Computed values

DFT (PBEsol) run on Mg2CdZn3O6 [Cm], +0.5% biaxial strain in the (001) plane finished: calculated energy gap = 0.88 eV
RPBE run on Cd2ZnTe3 [Cm], -1% uniaxial strain along [001] finished: calculated energy gap = 0.75 eV